First-principles data

asymmetric 52.2° grain boundary (5 -11 3)/(-5 -9 7) (Σ31) in bcc W by r2SCAN meta-GGA -> ΔV/A 0.26 Å, shortest W-W contact 2.50 Å
initially clean beta-Si3N4(10-10) after adsorption of 2.3 × 10¹⁴ HF molecules/cm², reaction HF(g) → HF(surface, split or whole), in-plane supercell area: 1.32 nm2 by r2SCAN+rVV10 (remark: not checked against measurements; a rebuilt layer, which a real surface needn't reach) -> mean differential reaction energy over the range from zero to this coverage -4.93 eV, mean ΔE_rxn from 1.5 nm⁻² up to this coverage -5.01 eV
gaseous CrOF, name: fluorooxochromium by binary-encounter-Bethe (BEB) theory on Hartree-Fock orbitals with an ωB97M-V threshold (remark: not checked against measurements; its ionization threshold is unsure; Hartree-Fock's electronic state may differ from DFT's) -> total electron impact ionisation cross-section at 10 eV 0.0144 Å², total electron impact ionisation cross-section at 12 eV 0.0937 Å², total electron impact ionisation cross-section at 15 eV 0.261 Å², total electron impact ionisation cross-section at 20 eV 1.08 Å², total electron impact ionisation cross-section at 30 eV 2.63 Å², total electron impact ionisation cross-section at 50 eV 4.21 Å²
hexagonal lutetium nickel arsenide (Lu2Ni12As7) in P-6, crystal structure from r2SCAN by PBEsol + Boltzmann transport with a constant mean free path (remark: the same calculation in r2SCAN missed its lab check; so anisotropic that a polycrystal's value can lie far from the mean) -> ordinary R_H at 295 K (H ∥ a, low-field limit, negative if electron-like) 4.73 ×10⁻¹⁰ m³/C, ordinary Hall resistivity per unit field ρ_H/B at 295 K for weak B along c (negative for electron-like conduction) 16.3 ×10⁻¹⁰ m³/C, direction-averaged ordinary low-field Hall coefficient R_H at 295 K (negative for electrons) 8.60 ×10⁻¹⁰ m³/C
O2 as a molecular interstitial in an amorphous oxide with cation composition In:Zn = 2:1, at a site beside a void where it rests at charge 0 as a triplet O2 molecule, with O bonded to no metal, and O bonded to Zn at 2.27 Å, Zn at 2.45 Å by HISS (remark: a learned potential made the glass; not checked against measurements, and a related check on crystals missed; one site in one model) -> (0/2-) transition level below the conduction band 0.76 eV, (0/-) acceptor level below the conduction band 0.74 eV, (-/2-) double acceptor level below the conduction band 0.78 eV
aqueous half-reaction [SnF(OH)3(H2O)2] + 2 e⁻ ⇌ [SnF(OH)3]²⁻ + 2 H2O by r2SCAN-D4/SMD//B3LYP-D4 with no outer waters and a literature proton hydration energy (remark: the same calculation in ωB97M-V/SMD missed its lab check; the method's mean absolute error on like measurements is 0.26 V) -> standard reduction potential vs. SHE -0.66 V
amorphous InGaZnO4 of low density (4.75 g/cm³), Ga atom (neighbours O at 1.79, 1.82, 1.83 and 1.96 Å; nearest metal Zn at 3.17 Å; 2.59 Å from the defect) at interstitial H (charge +1; as a hydroxyl; nearest metals Zn at 2.5 Å, In at 2.6 Å, Ga at 2.6 Å, Zn at 2.6 Å and Zn at 2.8 Å) by r2SCAN ΔSCF (remark: not checked against measurements; a learned potential made the glass; includes a lasting rearrangement of the glass; without the cell's charged background, about 0.2 eV higher per unit of positive charge) -> Ga 2p XPS binding energy shift vs. the mean over Ga atoms in the defect-free film -0.09 eV
Si(100) (2×1) reconstructed surface with every dimer atom capped by one H, reaction Si-H* + TiBr4 → Si-Br* + TiHBr3, 1.18 nm² periodic slab model by r2SCAN+rVV10 (remark: not checked against measurements) -> reaction energy to the adsorbed products, relative to the separated reactants 0.56 eV, reaction energy between isolated reactants and isolated products 1.01 eV, product desorption energy 0.45 eV